First-principles data

Q: What does PBEsol give for the Fe-Co-Pt-Ni compound FeCoPtNi [P2/m] (biaxially strained by +1% in the (100) plane)?
A: The near-Fermi-level density of states (DOS, window half-width ≈ 0.2 eV) is 0.875 states/eV per atom, the average electron speed at the Fermi level is 3.274 10⁵ m/s, the spin polarization P close to the Fermi level is -55.57 %, the maximum local spin moment is 2.874 μ_B, the strain energy is 3.212 meV/atom and the mean in-plane normal stress in the tension-positive convention is 4.407 GPa.

Task: estimate the WC result for the Rh-Co-Ag-Au compound RhCo3Ag3Au [P-4m2] (in the RhCo3Ag3Cu lattice).
Answer: near-Fermi-level density of states (DOS, window half-width ≈ 0.2 eV) 1.106 states/eV per atom, spin polarization P close to the Fermi level -70.20 % and maximum local spin moment 1.768 μ_B

Task: estimate the LDA (VWN) result for IrMn [P4/mmm].
Answer: near-Fermi-level density of states (DOS, window half-width ≈ 0.4 eV) 1.016 states/eV per atom and maximum local spin moment 1.756 μ_B

Task: estimate the PBEsol result for Co3Ni [P-6m2] (+1% biaxial strain in the (0001) plane).
Answer: near-Fermi-level density of states (DOS, window half-width ≈ 0.2 eV) 0.974 states/eV per atom, average electron speed at the Fermi level 3.016 10⁵ m/s, spin polarization P close to the Fermi level -67.36 % and maximum local spin moment 1.695 μ_B

Task: estimate the PBEsol result for the La-Ta-Sn compound LaTa2Sn2 [I4/mmm].
Answer: calculated band gap E_g 0.00 eV

Task: estimate the SevenNet-0 (machine-learned potential) result for KCaHf2O6 [Cmmm].
Answer: lowest q = 0 optical phonon frequency ν_opt (minus sign if imaginary) -125.4 cm⁻¹

Task: estimate the PBEsol result for LaPt3Ge (lanthanum platinum germanide) [P4mm].
Answer: lowest q = 0 optical phonon frequency ν_opt (minus sign if imaginary) 58.86 cm⁻¹

Task: estimate the PET-OMat-S (machine-learned potential) result for the Ni-Fe-Co compound Ni3Fe2Co2 [Imm2] (remark: without LO-TO splitting).
Answer: highest optical phonon frequency at Γ 272 cm⁻¹